{"compound": "Ti2CoGa", "space_group": "P4/mmm", "system": "(110) surface, 9.8 Å film", "method": "r2SCAN meta-GGA", "surface energy [J/m2]": 1.75}